HSE06 gives monoclinic LuScGe2 (space group Pm) an elastic Debye temperature of 349.6 K.